First-principles data

We ran r2SCAN+rVV10 with HSE06 band edges on the rock-salt LiF(100)/orthorhombic InGaN₂(010) [wurtzite (10-10)] heterojunction, lattice match 2 and found that its valence offset (film less substrate) is -4.57 eV and its conduction offset (film less substrate) is 5.68 eV.
We ran r2SCAN+rVV10 on cubic YbHg(111)/hexagonal Na₃Sb(0001) (remark: this method failed a lab check: work of separation) and found that its work of separation is 1.04 J/m².
When orthorhombic Mo₂C(010)/cubic BeSe(110) is calculated with r2SCAN+rVV10, the shortest distance across is 1.71 Å and the interface dipole is -0.243 eV.
We ran r2SCAN+rVV10 with HSE06 band edges on the cubic SrF₂(111)/monoclinic V₂O₅(001) heterojunction and found that its valence offset (film less substrate) is 0.645 eV and its conduction offset (film less substrate) is 6.88 eV.
When P6/mmm TaB2(0001) on P63mc AlN(11-20), fit 3 is calculated with r2SCAN+rVV10 with HSE06 band edges (remark: this method failed a lab check: a barrier's change between two metals on one substrate), the electron barrier is 2.20 eV and the hole barrier is 3.45 eV.
We ran r2SCAN+rVV10 with HSE06 band edges on W(110) on top of Ti-terminated CaTiO₃(010) (orthorhombic perovskite structure) and found that its electron barrier is 0.306 eV.
When olivine-type cadmium orthogermanate in Pnma is calculated with hybrid DFT (HSE06), the calculated band gap is 2.8 eV. As measured, it has a band gap of 3.15 eV (indirect).
We ran r2SCAN+rVV10 with HSE06 band edges on the fluorite CaF₂(110)/tetragonal AlGaAs₂(100) [zincblende (110)] heterojunction and found that its valence offset (film less substrate) is -5.95 eV and its conduction offset (film less substrate) is 1.79 eV.
When the Ga₀.₅In₀.₅As/AlSb₀.₅As₀.₅ heterojunction, pseudomorphic on InP(001) is calculated with HSE06+SOC, the electron barrier from the first layer into the second is 0.865 eV, the hole barrier from the first layer into the second is 0.0495 eV, the calculated first layer's gap is 0.652 eV and the calculated second layer's gap is 1.57 eV.
We ran r2SCAN+rVV10 with HSE06 band edges on the cubic GaSb(110)/chalcopyrite ZnSnSb₂(110) heterojunction and found that its valence offset (film less substrate) is -0.0591 eV and its conduction offset (film less substrate) is 0.193 eV.
We ran r2SCAN+rVV10 on fcc Al(100)/hexagonal MgTe(101̄0), lattice match 3 (remark: this method failed a lab check: work of separation) and found that its work of separation is 0.548 J/m².
When orthorhombic Ti₂WB₂ in Cmmm is calculated with DFT (r2SCAN), the density is 8.68 g/cm³, the energy above competing phases is 68 meV/atom, the cohesive energy is 6.60 eV/atom and the states at Fermi level is 0.64 per eV per atom.
When 2H-strontium nickelate is calculated with hybrid DFT (HSE06), the calculated least direct gap is 3.21 eV.
We ran r2SCAN+rVV10 on monoclinic La₂Y₂O₅(O₂) in C2/m (partner: Ag(001), face: (0 0 1)) and found that its work of adhesion to Ag(001) by r2SCAN+rVV10 is 1.11 J/m².
We ran r2SCAN+rVV10 with HSE06 band edges on F-43m ZnTe(110) on Fm-3m MgO(100) and found that its valence offset (film less substrate) is 1.17 eV and its conduction offset (film less substrate) is -3.49 eV.
We ran RPBE on Ti6SnN3 in Cmcm (compare: mixture) and found that its volume in RPBE is 13.46 Å³ per atom, its formation energy in RPBE is -1.080 eV per atom and its largest moment on an atom in RPBE is 0.08 μB.
We ran DFT (r2SCAN) on monoclinic Sr₂BeSi₂O₇ in C2/c and found that its strain at the best simple match to Si(001) is 9.5 %.
When a (112̄3)-oriented surface of rhombohedral NbW₉ in R3̄m is calculated with DFT (r2SCAN), the surface energy is 3.8 J/m².
When Fm-3m BaTe(100) on Pnma Sr2Ge(100) is calculated with r2SCAN+rVV10, the work of separation is 0.727 J/m², the shortest distance across is 3.17 Å and the interface dipole is 0.393 eV.
When SnPS₃ (2L) is calculated with r2SCAN+rVV10 (remark: this method failed a lab check: work of separation), the work of separation is 0.216 J/m².
We ran r2SCAN+rVV10 with HSE06 band edges on the cubic SrF₂(111)/orthorhombic MgTi₂O₅(001) heterojunction and found that its valence offset (film less substrate) is -2.32 eV and its conduction offset (film less substrate) is 2.31 eV.
We ran r2SCAN+rVV10 with HSE06 band edges on Pn-3m Cu2O(111) on R-3m Ba3V2O8(0001) and found that its valence offset (film less substrate) is 2.91 eV and its conduction offset (film less substrate) is -0.476 eV.
We ran r2SCAN+rVV10 on cubic Xe(110)/orthorhombic Ca₂Si(011) and found that its work of separation is 0.135 J/m², its shortest distance across is 3.47 Å and its interface dipole is -0.512 eV.
We ran r2SCAN+rVV10 on trigonal La₂O₃(0001)/orthorhombic BaTiO₃(100) and found that its work of separation is 1.65 J/m², its shortest distance across is 1.91 Å and its interface dipole is -1.40 eV.
We ran r2SCAN+rVV10 on rhombohedral CdCl₂(0001)/cubic BaSe(100) and found that its work of separation is 0.239 J/m², its shortest distance across is 3.56 Å and its interface dipole is -0.00715 eV.
We ran r2SCAN+rVV10 with HSE06 band edges on P4/nmm Bi2OS2(001) on Fm-3m MgSe(100) and found that its valence offset (film less substrate) is -0.160 eV and its conduction offset (film less substrate) is -1.76 eV.
When the trigonal SiO₂(011̄1)/orthorhombic ScAlN₂(110) [wurtzite (10-10)] heterojunction is calculated with r2SCAN+rVV10 with HSE06 band edges, the valence offset (film less substrate) is -3.34 eV and the conduction offset (film less substrate) is 0.312 eV.
When the β-Al₀.₅In₀.₂₅Ga₁.₂₅O₃/β-Al₁.₅In₀.₂₅Ga₀.₂₅O₃ heterojunction, pseudomorphic on β-Al₁.₅In₀.₂₅Ga₀.₂₅O₃(010) is calculated with a dielectric-dependent hybrid+SOC, the electron barrier from the first layer into the second is 0.785 eV, the calculated first layer's gap is 5.23 eV and the calculated second layer's gap is 6.36 eV.
When cubic SrTiO₃(100)/mullite-type Bi₂Al₄O₉(001), lattice match 2 is calculated with r2SCAN+rVV10, the work of separation is 0.939 J/m², the shortest distance across is 2.00 Å and the interface dipole is 1.12 eV.
When tetragonal K₄InBr₄Cl in I4/m is calculated with DFT (r2SCAN), the work of adhesion to Ag(001) by r2SCAN is 0.24 J/m², the energy of the interface with Ag(001) by r2SCAN is 0.88 J/m² and the wetting ratio with Ag(001) by r2SCAN is 0.12.
We ran r2SCAN+rVV10 with HSE06 band edges on bcc Nb(100) on top of cubic CaO(100) (remark: this method failed a lab check: a barrier's change between two metals on one substrate) and found that its electron barrier is 0.733 eV and its hole barrier is 4.58 eV.
When the tetragonal LaOF(100)/trigonal Nd₂O₂Se(011̄1) heterojunction, lattice match 3 is calculated with r2SCAN+rVV10 with HSE06 band edges (remark: 4f levels left out), the valence offset (film less substrate) is -2.23 eV and the conduction offset (film less substrate) is 1.18 eV.